HSEsol predicts that tetragonal Ag$_{16}$MgBe$_{7}$Si$_{8}$Te$_{32}$ (I$\bar{4}$, No. 82) has a net magnetic moment μ of 0.0 μB/atom.
RPBE gives the (111) surface of Co20Al3B6 (Fm-3m) a RPBE-calculated oxygen adsorption energy ΔE_O* of -0.684 eV.
the study of a defect (r2SCAN, against HSE06's band edges) gives Ge on P's site in HgGa4P4Se (R3m) a defect formation enthalpy at mid-gap E$_{F}$ under the growth conditions most favourable to the defect of 0.98 eV.
optB86b-vdW predicts that GeAs4Se7 (P-3m1) has a computed band-gap energy of 0.3 eV.
the study of adsorption in HSE06+D4 (starting from r2SCAN's structures) predicts that the (11$\bar{2}$0) trigonal MgTi$_{2}$Ir$_{3}$ surface (P$\bar{3}$m1, No. 164) has an E$_{ads}$(H) from HSE06+D4 of -1.247 eV.
r²SCAN gives the (100) surface of PtTe5 (P2/m) a specific surface energy of 0.2 J/m2.
r²SCAN predicts that the (311) surface of Y2Ir6B (Fm-3m) has a vacuum work function of 4.2 eV.
r²SCAN predicts that monoclinic Sr$_{3}$CaAg$_{4}$ (Pm, No. 6) has a shear modulus μ of 15 GPa and a modulus of elasticity of 38 GPa.
HSE06, as a correction to r2SCAN gives the (100) monoclinic Ag$_{2}$Nb$_{4}$O$_{11}$ surface (Cc, No. 9) (remark: from the mean of two faces 0.9 eV apart) an EA (HSE06) of 4.84 eV and a HSE06 ionisation potential (IP) of 8.60 eV.
r2SCAN+rVV10 predicts that the (111) triclinic Pb$_{15}$NiS$_{48}$ surface (P1, No. 1) (no spin) has a specific surface energy of 0.2 J/m2.
r2SCAN+rVV10 predicts that C3O6N8 (P21212) has a shear modulus μ of 7 GPa and a modulus of elasticity of 19 GPa.
HSEsol gives tetragonal Ag$_{2}$CdSiS$_{4}$ (I$\bar{4}$2m, No. 121) a ΔH$_{f}$ of -0.6 eV/atom.
r²SCAN predicts that the (213) tetragonal Pt$_{2}$MnAl surface (I4/mmm, No. 139) has a specific surface energy of 1.7 J/m2.
HSE06+D3 gives orthorhombic SrAu$_{2}$SnSe$_{4}$ (I222, No. 23) a net magnetic moment μ of 0.0 μB/atom.
r2SCAN+rVV10 gives triclinic CuCd$_{16}$Sn$_{15}$As$_{24}$P$_{8}$ (P1, No. 1) a net magnetic moment μ of 0.0 μB/atom.
r²SCAN predicts that cubic LiCo$_{2}$S$_{4}$ (Fd$\bar{3}$m, No. 227) has a volume of 16 Å3/atom.